DFT results

When TaNbAsP (Pmm2) (-0.8% uniaxial strain along [010]) is calculated with GGA-PBEsol, the ΔE vs. the undeformed cell is 0.731 meV/atom and the axial stress under uniaxial loading (tensile positive) is -1.706 GPa.
We ran r²SCAN on Pb2HfTiO6 (I4mm) and found that its mh* (harmonic average over directions) is 0.531 m_0.